DFT (r2SCAN) run on amorphous InGaO_x (In/Ga = 1/2), O atom (bonded to 2 In and 2 Ga; 3.84 Å from the defect) at an O vacancy with one H 3.4 Å away (charge +1; as H on metal; the missing O was bonded to 1 In and 3 Ga; the metals nearest to the vacant site are Ga at 1.8 Å, Ga at 2.0 Å, Ga at 2.2 Å, In at 2.7 Å and Ga at 3.3 Å) (remark: not checked against measurements; a learned potential made the glass; without the cell's charged background, about 0.2 eV higher per unit of positive charge; with the core hole its sign may differ) finished: O 1s binding energy shift without final-state effects, relative to the O average in the defect-free film = -0.30 eV, defect-induced initial-state shift in the O 1s binding energy of the same atom = 0.11 eV